Computed values

Q: What does r2SCAN give for the complex formed by N incorporated on the As sublattice and antisite Ga on the As sublattice in GaAs (gallium monoarsenide) (charge -2, Cs symmetry, atom: the defect's N, with 4 Ga as neighbours)?
A: The maximum eigenvalue of the atom's 3×3 on-site Hessian block (all other atoms frozen) is 11.3 eV/Å², the intermediate principal value of the onsite force-constant tensor Φii (all other atoms clamped) is 9.93 eV/Å² and the on-site force constant along the softest direction (all other atoms fixed) is 8.21 eV/Å².